DFT results

When hexagonal SrPd3Cu2 (P6/mmm, no. 191) is calculated with r2SCAN, the atomic volume is 17.4 Å³/atom.